Compound & Case & Functional & Remark & Mean bond length ⟨r⟩ of the stretching bonds [angstrom] \\
\hline
amorphous SiO$_{2}$ surface model (OH coverage = 4.1 nm⁻²) & band of the Si-O stretch of OH bonded to Si (the lower in wavenumber of 2 such; 2 modes per cell) at the reacting site after the step O-H* + Si(nPr)(OMe)3 → O-Si(OMe)3* + C3H8, cell area 1.5 nm² & PBEsol & one small patch, and a learned potential made the glass; the product may have lower forms & 1.634 \\